With r2SCAN+rVV10 with HSE06 band edges, we obtain for the cubic V₃Sn(110)/trigonal Ba₃MgNb₂O₉(11-20) interface (remark: this method failed a lab check: a barrier's change between two metals on one substrate) an electron barrier of 0.21 eV and a hole barrier of 4.04 eV. With r2SCAN+rVV10 with HSE06 band edges, we obtain for the hexagonal CrSb(10-10)/tetragonal Si₃Ge(210) [diamond structure (310)] interface (remark: this method failed a lab check: a barrier's change between two metals on one substrate) an electron barrier of 0.50 eV and a hole barrier of 0.33 eV.